First-principles data

Q: What does r2SCAN+rVV10 give for WNbTaHfSi2 (Ama2) (remark: doubtful: it includes the strain energy of another functional's geometry)?
A: The E_f is -0.54 eV atom⁻¹.

Q: What does r2SCAN meta-GGA give for Ga7Pt2Sc (I4/mmm)?
A: The E_f is -0.61 eV atom⁻¹.

Q: What does optB88-vdW give for TiPbO3 (R-3c) (remark: doubtful: it includes the strain energy of another functional's geometry)?
A: The E_f is -2.62 eV atom⁻¹.
Measurements on TiPbO3 (macedonite, P4mm) find a formation enthalpy of -1198.7 kJ/mol (298.15 K).

Q: What does vdW-DF-C09 give for ScZn2AgSe4 (Pm)?
A: The E_f is -0.72 eV atom⁻¹.

Task: estimate the optB88-vdW result for Cs2CdSnTeSe3 (Cm) (remark: doubtful: it includes the strain energy of another functional's geometry).
Answer: E_f -0.90 eV atom⁻¹

Q: What does DFT (PBEsol) give for BeHgZnCdS4 (Cm)?
A: The E_f is -0.63 eV atom⁻¹.

Q: What does WC give for PbTlBr3 (Pnma) (remark: doubtful: it includes the strain energy of another functional's geometry)?
A: The E_f is -1.06 eV atom⁻¹.

Q: What does r2SCAN meta-GGA give for CsGeSbCl6 (P312)?
A: The E_f is -1.23 eV atom⁻¹.